formula & space group & system & theory & remark & result & expt. \\
\hline
diamond (C) & - & biaxially strained by -1.5% in the (001) plane, cell otherwise fixed & r²SCAN & - & theoretical smallest direct gap 5.832 eV & unstrained C (diamond, Fd-3m): smallest direct gap 7.3 eV \\
Mo3ReSe8 & Pmm2 & on the lattice of Mo3ReS8 & r2SCAN+rVV10 & - & D(E) averaged from about 0.4 eV below to about 0.4 eV above E$_F$ 0.216 states/eV per atom & - \\
Al1 In1 N2 & P3m1, No. 156 & pressurized to 4.5 GPa & GW (G0W0 from PBE) & - & theoretical smallest direct gap 1.841 eV & Al0.5In0.5N (alloy, wurtzite, P63mc): optical gap 2.56 eV (film, sputtered on sapphire, degenerate n-type 10^20-10^21 cm-3, Burstein-Moss shifted) \\
Ga1 Ge1 Nd1 & P$\bar{6}$m2, No. 187 & - & PBEsol & not the ground state & magnetic moment 1.3 Bohr magnetons per atom & - \\